β-Si3N4(0001) with 6.0 NH2 and 6.0 NH per nm², C atom (in C4H12N2Sb; bonded to 3 H and N; one of 4 alike) of the adsorbed product of the step N-H* + Sb(NMe2)3 → N-Sb(NMe2)2* + HNMe2, coverage 0.67 per nm² / HSE06 ΔSCF on r²SCAN+rVV10 geometries (remark: its lab check passed, but had no case like this; the product may have lower forms; less sure, as electrons probably drifted into a level that the hole pulls down) / core-level C 1s binding energy (from the vacuum level of the adsorbate-free surface, calibrated to one measured line): 289.72 eV
α-cristobalite SiO2(101) with 4.9 single silanols per nm², C atom (in a molecule with no bond to the surface; bonded to 3 H and C; one of 2 alike) of intact adsorbed SiH3(NEt2), coverage 0.61 per nm² / PBEsol ΔSCF on r²SCAN+rVV10 geometries (remark: its lab check passed, but had no case like this) / core-level C 1s binding energy (from the vacuum level of the adsorbate-free surface, calibrated to one measured line): 290.36 eV
hydroxylated α-Al2O3(0001), with 15.3 bridging OH per nm², C atom (in a molecule with no bond to the surface; bonded to 2 H and 2 C; one of 2 alike) of intact adsorbed BuOH, coverage 0.73 per nm² / HSE06 ΔSCF on r²SCAN+rVV10 geometries / core-level C 1s binding energy (from the vacuum level of the adsorbate-free surface, calibrated to one measured line): 289.58 eV
amorphous HfO2 with 6.7 F atoms/nm², C atom (bonded to 3 H and Si; one of 3 alike) of intact adsorbed SiHMe3, surface concentration Γ = 0.84 nm⁻² / PBEsol ΔSCF on r²SCAN+rVV10 geometries (remark: its lab check passed, but had no case like this; one small patch, and a learned potential made the glass; the surface is metastable, as it has a lower form) / core-level C 1s binding energy (from the vacuum level of the adsorbate-free surface, calibrated to one measured line): 289.86 eV
Si(100)-(2×1), with one F on each dimer atom, C atom (bonded to 3 H and N; one of 8 alike) of intact adsorbed Ti(NMe2)4, coverage 0.85 per nm² / HSE06 ΔSCF on r²SCAN+rVV10 geometries (remark: its lab check passed, but had no case like this; partly dissociated, with a bond stretched by over 18%; at best metastable, as a reacted form is lower) / core-level C 1s binding energy (from the vacuum level of the adsorbate-free surface, calibrated to one measured line): 291.79 eV